- C1 Zr1 (Fm-3m), Sn solute, rich limits set by the pure elements or spontaneous vacancies, ignoring other compounds: optB86b-vdW on r2SCAN geometries (remark: the same calculation in r2SCAN missed its lab check; this route is in doubt) equilibrium activation energy of diffusion by Zr vacancies, from its most stable site (Zr-rich) 11.30 eV, equilibrium activation energy of diffusion by Zr vacancies, from its most stable site (C-rich) 9.48 eV
- Si2 Zr1 (Cmcm), Nb solute, rich limits set by the pure elements or spontaneous vacancies, ignoring other compounds: RPBE on r2SCAN geometries (remark: the same calculation in r2SCAN missed its lab check) equilibrium activation energy of diffusion by Zr vacancies, from its most stable site (Zr-rich) 8.02 eV, equilibrium activation energy of diffusion by Zr vacancies, from its most stable site (Si-rich) 6.19 eV
- ZrB2 (P6/mmm), dissolved Pt, rich limits set by the pure elements or spontaneous vacancies, ignoring other compounds: r²SCAN (remark: this method missed its lab check; may not be converged with the cell's size; this route is in doubt) equilibrium activation energy of diffusion by Zr vacancies, from its most stable site (Zr-rich) 12.89 eV, equilibrium activation energy of diffusion by Zr vacancies, from its most stable site (B-rich) 6.02 eV